Within HSE06@PBE, NaBiHf2O6 (space group I-42m) is found to have a computed band-gap energy of 3.67 eV.
InBNSb (space group P3m1) was studied in DFT (PBEsol) (remark: without LO-TO splitting), where its highest Γ-point phonon frequency equals 852 1/cm.